Computed values

| Crystal | Space group | Theory | Effective mass of electrons [mₑ] |
|---|---|---|---|
| PbAc₂I₂ | #166 | r²SCAN+rVV10 | 0.41 |
| C₁₆H₁₂ClN₃S | #2 | r²SCAN+rVV10 | 12.00 |
| InCr₃S₅ | #12 | DFT-r2SCAN | 2.80 |
| NaVIO₆ | #149 | DFT-r2SCAN | 7.80 |
| C₇H₁₃N₃ | #2 | r²SCAN+rVV10 | 1.60 |
| Rb₄OI₂ | #139 | r²SCAN+rVV10 | 0.36 |
| CsMn2SbCl8 | R32 | r²SCAN+U+rVV10 | 8.00 |
| Na₂SrOsCl₈ | #10 | r²SCAN+rVV10 | 48.00 |
| saltonseaite (K3NaMnCl6) | R-3c | r²SCAN+U+rVV10 | 34.00 |
| Ba8Sb4OF2 | I4/mmm | r²SCAN+rVV10 | 0.59 |
| Cs₂TlBiF₆ | #225 | DFT-r2SCAN | 0.59 |
| Cs₄Pm₃HoS₈ | #166 | r²SCAN+rVV10 | 0.51 |
| Fe₃Te₂Se | #35 | r²SCAN+rVV10 | 3.90 |
| Mg₂ZnAs₂ | #156 | DFT-r2SCAN | 0.23 |
| K₄CaNp₃O₁₂ | #229 | DFT-r2SCAN | 2.80 |
| CuAlO(AsO₄) | #14 | DFT-r2SCAN | 27.00 |
| Cs3TmY2Te6 | C2/m | r²SCAN+rVV10 | 0.46 |
| NaGdPo₂ | #166 | r²SCAN+rVV10 | 0.60 |
| InCrSbO₆ | #102 | r²SCAN+U | 7.60 |
| Nd₃ScO₆ | #148 | DFT-r2SCAN | 1.30 |
| ordered Ba₀.₅Ca₀.₅O₂ | #2 | DFT-r2SCAN | 0.69 |
| C13H10F2N2O3 | P-1 | r²SCAN+rVV10 | 5.40 |
| NiCo₃O₈ | #12 | r²SCAN+U | 1.60 |
| FrNiO₂ | #12 | r²SCAN+U | 13.00 |